Crystal	Symmetry	Case	Method	Remark	Result
LiBa2ReN4	#11	Ba on the Li site	r2SCAN with HSE06 band edges	further charges may be stable	(0/+) donor level above the valence band 2.77 eV; (0/+) donor level below the conduction band 0.05 eV
GaAl3N4	#215	N self-interstitial	r2SCAN with HSE06 band edges	further charges may be stable	(2+/3+) triple donor level above the valence band 0.13 eV
ZnRh2Se4	#227	Se vacancy	DD-RSH-CAM	-	(+/2+) double donor level above the valence band 0.14 eV; (+/2+) double donor level below the conduction band 1.22 eV; (2-/-) double acceptor level above the valence band 1.31 eV; (2-/-) double acceptor level below the conduction band 0.04 eV
LaZnSbO	P4/nmm	Zr on La's site	DD-RSH-CAM	-	(0/+) donor level above the valence band 0.68 eV; (0/+) donor level below the conduction band 0.11 eV
beta-SiB3	-	B vacancy, site multiplicity 8, Wyckoff letter h, frac. coords 0 0.07 0.73	hybrid DFT (HSE06)	-	(+/2+) double donor level above the valence band 0.25 eV; (+/2+) double donor level below the conduction band 1.93 eV; (-/+) transition level above the valence band 0.27 eV; (-/+) transition level below the conduction band 1.91 eV
B-Ta2O5	#15	Pd substituting for Ta	r2SCAN with HSE06 band edges	-	(3-/2-) triple acceptor level above the valence band 3.10 eV; (3-/2-) triple acceptor level below the conduction band 1.60 eV; (4-/3-) transition level above the valence band 4.51 eV; (4-/3-) transition level below the conduction band 0.19 eV
β-NaFeO2-type MgSnN2	-	C substituting for N, crystallographic site 4a located at 0.08, 0.62, 0.38	hybrid DFT (HSE06)	-	(-/0) acceptor level above the valence band 1.59 eV; (-/0) acceptor level below the conduction band 0.69 eV
Cu2CdSiSe2S2	#5	F substituting for Se	hybrid DFT (HSE06)	-	(0/+) donor level above the valence band 1.75 eV; (0/+) donor level below the conduction band 0.11 eV; (-/0) acceptor level above the valence band 1.77 eV; (-/0) acceptor level below the conduction band 0.09 eV
melt-quenched amorphous Si0.4286N0.5714	-	Os substituting for Si, mean across sites	hybrid DFT (HSE06)	this method failed its lab check in oxides; a learned potential made the glass	(0/+) donor level above the valence band 1.00 eV; (0/+) donor level below the conduction band 3.21 eV; (-/0) acceptor level above the valence band 2.22 eV; (-/0) acceptor level below the conduction band 1.99 eV; (2-/-) double acceptor level above the valence band 2.89 eV; (2-/-) double acceptor level below the conduction band 1.32 eV
CuHg2AlTe4	#31	F substituting for Te, crystallographic site 2a located at 0, 0.14, 0.65	hybrid DFT (HSE06)	-	(-/+) transition level above the valence band 0.63 eV; (-/+) transition level below the conduction band 0.38 eV
rhombohedral LaAlO3	-	Sr–H defect pair (Sr_La–H_i)	PBE0	-	(0/+) donor level above the valence band 0.46 eV; (2-/0) transition level above the valence band 4.88 eV
Cu3VTe3S	R3m	Si on V's site	hybrid DFT (HSE06)	-	(-/0) acceptor level above the valence band 0.06 eV; (-/0) acceptor level below the conduction band 0.99 eV
antimonselite (Sb2Se3)	-	F substituting for Se, on the 4c site with fractional coordinates (0.24, 0.25, 0.23)	DD-RSH-CAM	The perfect crystal gains by a distortion that a defect or a carrier set off in another calculation, so it is probably unstable at 0 K, and these numbers are for the undistorted form	(-/+) transition level above the valence band 0.70 eV; (-/+) transition level below the conduction band 0.28 eV
melt-quenched amorphous Al42.86N14.29O42.86	-	interstitial Ag atom, mean across sites	hybrid DFT (HSE06)	this method failed its lab check in oxides; a learned potential made the glass	(0/+) donor level above the valence band 3.80 eV; (0/+) donor level below the conduction band 0.77 eV; (-/0) acceptor level above the valence band 3.47 eV; (-/0) acceptor level below the conduction band 1.10 eV; (-/+) transition level above the valence band 3.64 eV; (-/+) transition level below the conduction band 0.94 eV
double perovskite Sr2InTaO6	-	Ta vacancy	r2SCAN with HSE06 band edges	-	(2+/3+) triple donor level above the valence band 1.09 eV; (2+/3+) triple donor level below the conduction band 4.75 eV
LiTa3O8	C2/c	Ti on Ta's site, site 8f at 0.24 0.09 0.75	r2SCAN with HSE06 band edges	-	(+/2+) double donor level above the valence band 0.85 eV